First-principles data

formula  space group  case  theory  result
Ca2NF  P-3m1  -  PET-MAD-S 1.6+D3(BJ) (machine-learned potential)  elastic constant C44 15.97 GPa; Poisson's ratio (Hill average) 0.301; longitudinal speed of sound in a polycrystal 6.221 km/s; transverse speed of sound in a polycrystal 3.317 km/s; elastic Debye temperature 444.3 K
WMoSe4  -  sheet  HSE06@PBE  computed band gap 2.05 eV
double perovskite Cs$_2$AgAsCl$_6$  Fm$\bar{3}$m  -  LAK  electron effective mass 0.37 m_e
K2TeCl6  Fm-3m  -  DFT-LDA  Poisson's ratio (Hill average) 0.314; longitudinal speed of sound in a polycrystal 3.527 km/s; transverse speed of sound in a polycrystal 1.838 km/s; elastic Debye temperature 207.4 K